Calculated properties

Within hybrid DFT (HSE06), Se replacing a dangling-bond N atom whose back-bonds go to two Si and one Ga, near an interface of Si3N4 on polar Al0.25Ga0.75N (1.3 Å inside a-Si3N4, from interface 1, the metal face (0001) of Al0.25Ga0.75N against Si3N4) (remark: one site in one model; a metastable level; the defect moves or rebonds away from this site; this method missed its lab check) is found to have an energy of the +2/+1 transition level relative to the valence-band edge of Al0.25Ga0.75N of 1.37 eV.